Calculated properties

Within r2SCAN + defect scattering theory, the Si self-interstitial in Hf2Si (space group I4/mcm) (remark: not checked against measurements; another form has nearly the same energy) is found to have an orientationally averaged specific residual resistivity (dilute limit) of 36.2 μΩ cm per at.%, a residual resistivity increase per at.% of defects along [100], dilute limit of 43.8 μΩ cm per at.% and a c-axis residual resistivity per atomic percent in the dilute limit of 21.0 μΩ cm per at.%. Within ωB97X-D3(BJ), the gas-phase oxidative addition Rh(C2H4)Cp + CH4 → RhH(C2H4)(CH3)Cp is found to have an atomic charge of Rh in the first reactant from Hirshfeld population analysis of 0.31 e, a reacting C-H bond distance in reactant 2 of 1.10 Å, a Mayer bond order of the reacting C-H bond in the second reactant of 1.00 and a C Hirshfeld charge (reactant 2) of -0.17 e.